scandium gallium aluminum nitride Sc₂Ga₂AlN₅ (space group No. 160) by r2SCAN meta-GGA → volume 12 Å³/atom
In₅GaP₄Sb₂ (space group No. 21), +1% axial strain along [010] at fixed cross-section by HSE06 hybrid DFT → computed band gap 0.6 eV
beryllium cadmium zinc selenide Be₂CdZnSe₄ (space group No. 38) by r2SCAN meta-GGA → hole mass (harmonic mean over directions) 0.379 m_e
lithium barium aluminum antimonide LiBaAlSb₂ (space group No. 119) by SOGGA11 → hole mass (harmonic mean over directions) 0.396 m_e